DFT results

transition-state theory on r2SCAN+rVV10 (no better than guessing on published processes) gives the initial uptake of bis(ethylcyclopentadienyl)ruthenium after the inhibitor pyrrole (100 Pa; a full layer wherever it stays) on bare Cu(111) versus methylated amorphous SiO2 (a model of SiOCH), with 2.8 Si-CH3 and 1.4 OH per nm² (precursor at 10 Pa) (remark: this method missed its lab check on sticking probabilities; first steps on ideal surfaces, not a film's selectivity; one patch of a glass that a learned potential made; the limits are for a further step that takes 1 s or no time; the slab may have a lower form; this approach missed its lab check on selectivity; uptake on Cu(111) is rough; uptake on SiOCH may be too high) a lower limit of log10 of the uptake-rate ratio Cu(111)/SiOCH at 150 °C of 3.6 and an upper limit of the log10 uptake-rate ratio Cu(111)/SiOCH at 150 °C of 7.5.